Calculated properties

| compound | space group | case | functional | remark | result | observed |
|---|---|---|---|---|---|---|
| CuAlCr4S8 | F-43m | - | SCAN | - | net spin moment 0.86 μ_B/atom | - |
| Hf5P5O2 | C2/m | - | LDA | doubtful: it includes the strain energy of another functional's geometry | formation energy -1.68 eV/atom | - |
| ScGaAl2N4 | P-42m | - | GGA-PBEsol | - | C13 151.0 GPa; C33 243.4 GPa; C44 109.5 GPa; Voigt-Reuss-Hill Poisson ratio ν_VRH 0.313; polycrystalline longitudinal sound velocity 8.384 km/s; S-wave velocity of the polycrystalline material 4.376 km/s | - |
| Mg2Zn2SeTe3 | Pmm2 | +1.8% shear strain between [001] and [010] | PET-MAD-S 1.6 (machine-learned potential) | without LO-TO splitting | maximum zone-center phonon frequency (no LO-TO splitting) 287 cm⁻¹ | - |
| MoCoSi4 | R-3m | - | PET-OMat-S (machine-learned potential) | - | average volume per atom 14.3 Å³ per atom | - |
| VMoSe4 | - | 2D sheet | MACE-MPA-0 (machine-learned potential) | - | formation energy -0.70 eV/atom | - |
| MoGe | P213 | - | GGA-PBEsol | - | average volume per atom 15.1 Å³ per atom | - |
| cubic Laves phase LaAl2 | Fd-3m | - | GGA-PBEsol | - | lowest optical-branch frequency at the BZ center (negative for an imaginary mode) 106.9 cm⁻¹ | - |
| 4H-silicon carbide | P63mc | started as P63mc | PBE0@PBE | - | computed energy band gap 3.83 eV | band gap 3.25 eV (4H, indirect) |
| PdCu5Sn2 | Pm | +1% uniaxial strain along [100] | LAK | - | average DOS within approximately ±0.2 eV of the Fermi level 0.282 states/eV per atom | - |
| BaSnSe2Te | - | 2D sheet | rev-vdW-DF2 | doubtful | E_vac − EF 5.77 eV | - |
| CdZnO2 | P3m1 | at 5 GPa | AM05 | - | lowest optical-branch frequency at the BZ center (negative for an imaginary mode) 51.50 cm⁻¹ | - |